r²SCAN+rVV10 predicts that the reaction Hthd → thd* + H* (by O-H scission; Hthd = 2,2,6,6-tetramethyl-3,5-heptanedione (enol)) on bare Mo(110) slab (A = 1.54 nm² per cell) (remark: this method missed its lab check on barriers) has an activation barrier (from the adsorbed state) of 0.60 eV and a transition-state energy (relative to the separated reactants) of -2.55 eV.

PBE0-D3(BJ) predicts that the gas-phase reaction YCl3(NH3) → YCl3 + NH3 has a Y-N distance to the leaving ligand in the reactant of 2.421 Å, a total Wiberg-Mayer bond order to the leaving ligand of 0.42, a relaxed force constant of the bond that breaks of 94 N/m, a Bader charge on the leaving ligand in the reactant of 0.09 e and an electronic dissociation energy to unrelaxed fragments of 153 kJ/mol.

r²SCAN+rVV10 predicts that the reaction Hf(CH3COO)2* + F* + CH3COOH(g) → Hf(CH3COO)3* + HF(g) at a top Hf atom (originally bonded to already come out onto the surface, 6.3 Å from its site, and has 6 F) on fluorinated monoclinic HfO2(-111), with 18.3 F per nm² (in a rebuilt form of the surface, 1.31 nm² cell) (remark: not checked against measurements; crowded by its periodic images; includes a rearrangement of the surface; the surface has many rebuilt forms, and lower ones may exist; the surface is metastable, as it has a lower form) has a reaction energy of the ligand's uptake of -0.57 eV.

r²SCAN molecular dynamics predicts that one impact of a neutral 25 eV Ar atom on monolayer of MoS2 (incident along the normal, aimed at a point 0.1 Å from the highest Mo atom, on a line that passes 1.77 Å from S at the top and 1.80 Å from S at the top, slab at 0 K, depths below the host's highest atom, negative above it) (remark: one trajectory, not a mean) has a gain in potential energy (at 1.2 fs) of -0.02 eV, a gain in potential energy (at 7.1 fs) of 0.16 eV, a gain in potential energy (at 13.1 fs) of 1.35 eV, a gain in potential energy (at 19.4 fs) of 5.79 eV, a gain in potential energy (at 27 fs) of 13.33 eV and a gain in potential energy (at 38.4 fs) of 17.53 eV.

HSE06 on r²SCAN geometries gives an In atom (bonded to 5 O; to 6 O without the defect; 2.45 Å from the defect) at an O vacancy holding two H (charge +2; as one H on metal and a hydroxyl; the missing O was bonded to 2 In and 2 Zn; nearest metals Zn at 1.8 Å, In at 2.1 Å, In at 2.4 Å, Zn at 3.0 Å and Ga at 3.4 Å) in non-crystalline In–Ga–Zn oxide with [In]:[Ga]:[Zn] = 1:1:2 (remark: such values missed their lab check, which had only other elements; a learned potential made the glass) a quadrupole coupling C_Q of ¹¹⁵In of -254 MHz.

r²SCAN+rVV10 gives the reaction Si-O + HBr → Si-Br + H-O of one molecule with one Si-O bond in PSG with a cation fraction P/(P + Si) of 1/9 (model Si32P4O74) (scission of a representative 1.61 Å bond, with 4 O around the attacked silicon and 2 Si subtending 162° at the leaving oxygen) (remark: the glass is a bond-switching model; the attacked bond doesn't fully break) a zero-point correction to the transition-state energy (relative to the free gas and the empty glass) of 0.12 eV and a zero-point correction to the reaction energy (from the free gas and the empty glass) of 0.14 eV.

RPBE//rev-vdW-DF2 gives the reaction BF3* → BF2* + F* on W(110) an activation barrier from the adsorbed reactant of 0.26 eV and an energy of the transition state relative to the gas-phase reactant of 0.33 eV.

r²SCAN predicts that wurtzite GaN with Zn on 16.7% of the cation sites and Hf on 16.7% of the cation sites (stress-free, one quasi-random Ga32Zn8Hf8N48 cell) (remark: not checked against measurements) has a lattice constant a of 3.266 Å and a lattice constant c of 5.228 Å.

transition-state theory on r²SCAN+rVV10 predicts that tetrakis(ethylmethylamido)hafnium adsorbed on a full inhibitor layer of acetylacetone (enol) (bound by Hacac → C5H7O2* + ½ H2; 2.5 per nm²) on bare Ru(0001) slab (A = 1.57 nm² per cell) (remark: not checked against measurements; with estimated vibrations) has a Arrhenius activation energy of molecular desorption (250 °C) of 1.04 eV, a log10 of the prefactor of molecular desorption in s⁻¹ (250 °C) of 20.4, a log10 of the rate constant of molecular desorption in s⁻¹ (150 °C) of 8.1, a log10 of the rate constant of molecular desorption in s⁻¹ (250 °C) of 10.5 and a log10 of the rate constant of molecular desorption in s⁻¹ (350 °C) of 12.0.

CCSD(T)//ωB97X-D3(BJ) gives the gas-phase DI channel e⁻ + MoH2 → 2e⁻ + MoH⁺ + H (remark: not checked against measurements) a thermochemical threshold energy at 0 K of 10.03 eV.

r²SCAN predicts that a Ga dangling bond (backed by three N) with added H near the interface of SiO2 on GaN(1-100) (0.6 Å deep in GaN, measured from interface 1) (remark: one site in one model; a lower structure may be missing; the passivant doesn't stay bonded at the defect; the defect moves or rebonds away from this site; the same calculation in HSE06 missed its lab check) has a transition level above valence band of GaN (+2/0) of 1.18 eV.

r²SCAN+rVV10 predicts that the reaction H2Se(g) → SeH* + H* (dissociative adsorption) at the two atoms of one dimer (bare Si and bare Si) on H-terminated Si(001)-(2×1) except at the reaction site (A = 2.36 nm² per surface cell) has a length of the new Se-Si bond in the product of 2.30 Å and a length of the new H-Si bond in the product of 1.49 Å.